r²SCAN predicts that NaTi₃N₄ [C2/m] has a density of 4.68 g cm⁻³, a cohesive energy of 5.84 eV per atom and a total DOS at the Fermi energy of 0.27 per eV per atom.

r²SCAN gives LiCu₂AlP₂ [P4̄m2] a magnetic moment per atom of 0.00 μB per atom.

r2SCAN+D4 gives Lu2CI2 [R-3m] an area-normalized exfoliation energy of 12.5 meV/Å^2.

r²SCAN predicts that TlIn₃Br₄ [Pmmn] has a high-frequency dielectric constant ε∞ (r2SCAN) of 6.59.

r²SCAN gives Re₃BeAlSi₄ [Cm] a density of 10.29 g cm⁻³ and a cohesive energy of 5.86 eV per atom.

r²SCAN predicts that RbNa₂TaS₄ [I4̄2m] has a density of 3.24 g cm⁻³, a decomposition energy ΔEd (compound minus competing phases) of 13 meV atom⁻¹ and a cohesive energy of 4.23 eV per atom.

optB86b-vdW gives MgGa₂As₂S₄ [P3̄m1] a volume per atom of 22.0 Å^3/atom.

HSE06 gives CsCrSbO₆ [P2₁/m] a computed energy band gap of 3.55 eV.